Simulation summary

hybrid DFT (HSE06) gives Cu4Cd2SnSiS2Se6 (Cm) (remark: doubtful: it includes the strain energy of another functional's geometry) a mixing enthalpy with respect to Cm Cu₂CdSnSSe₃ and Cm Cu₂CdSiSSe₃ of 7.332 meV atom⁻¹.